According to TASK, C on Si's site near the interface of nitrided SiO2 on the polar faces of 4H-SiC (1.1 Å into the 4H-SiC from interface 2, the C face, (000-1), of 4H-SiC against nitrided SiO2, at a site bonded to 2 C + 2 N) (remark: one site in one model; the same calculation in HSE06 missed its lab check) has an effective correlation energy U for defect charge q = -2 of 1.42 eV.